We ran DFT-r2SCAN on AlLa2O4 [I4/mmm] and found that its elastic shear modulus is 93 GPa and its modulus of elasticity in tension is 238 GPa.
When a (100)-oriented surface of Ga2ZnTi [P4/mmm] is calculated with r2SCAN+rVV10, the surface energy γ is 1.69 J m⁻².
We ran DFT-r2SCAN on RuNaK2O5 [P3_1] and found that its density is 3.33 g/cm³, its E_compound − E_competing phases is 28 meV per atom and its atomization energy per atom is 4.01 eV/atom.
We ran DFT-r2SCAN on MgHfZr2N4 [P4/mmm] and found that its magnetic moment per atom is 0.00 μB per atom.
We ran r2SCAN+rVV10 on InYS2 [C2] and found that its volume per atom is 25.9 Å3/atom.
When TiTa3S6 [P6322] is calculated with r2SCAN+rVV10, the heat of formation is -1.36 eV/atom.
We ran r2SCAN+U on Ba3BeV4P8O32 [P1] (remark: the magnetic order is undecided) and found that its magnetic moment per atom is 0.08 μB per atom.
We ran r2SCAN+U on W3MnLi2O12 [P2/c] and found that its heat of formation is -2.18 eV/atom.
When interstitial H in GaAl3Sb3As [Pmn21] is calculated with r2SCAN+rVV10, against HSE06's band edges, the depth of the donor charge transition level from the CBM is 1.04 eV, the acceptor transition level relative to the valence band maximum is 0.36 eV, the energy separation between the deepest defect level and the nearest band edge is 0.36 eV and the formation energy of H_i⁺ at the VBM is 1.50 eV.
We ran DFT-r2SCAN on EuZn7V16O48 [C2/m] and found that its heat of formation is -2.39 eV/atom.
When the (0001) surface of Zn2Ni(BF4)2F6 [R-3] is calculated with r2SCAN+rVV10, the electron affinity at the semilocal level is 9.26 eV and the semi-local DFT ionization potential (IP) is 11.17 eV.
When rock-salt calcium monoselenide [Fm-3m] (temperature: 300, carriers: holes, doping: 19) is calculated with r2SCAN's bands with HSE06's correction to the gap (with spin-orbit coupling), the calculated E_gap with SO coupling is 2.82 eV. Measurements on it find a band gap of 3.85 eV (NaCl type, single crystal, 2 K, indirect, X conduction band to Γ valence band).
We ran r2SCAN+rVV10 on H9O17N5 [P1] and found that its heat of formation is -0.61 eV/atom.
When a (10-10)-oriented surface of Hf2Sc3Ge3 [P6_3/mcm] is calculated with DFT-r2SCAN (remark: on the Sc side of (10−10), C next to Sc, H to Hf and Sc), the energy of dissociatively adsorbed CH4 with adjacent fragments, using the r²SCAN functional is -1.48 eV.
We ran RPBE on the (211) surface of Nb2In4Ga [P4/mbm] (slab: large) and found that its energy of hydrogen adsorption with the revised Perdew–Burke–Ernzerhof (RPBE) functional is -0.14 eV.
We ran r2SCAN+rVV10 on a (201)-oriented surface of mercury(II) metavanadate [C2/m] and found that its surface energy γ is 0.46 J m⁻².